DFT results

CsZnSbBrCl5 (P1); LDA (remark: doubtful: it includes the strain energy of another functional's geometry); mixing energy relative to CsZnSbCl6 and CsZnSbBr6 in the P312 structure -0.697 meV atom⁻¹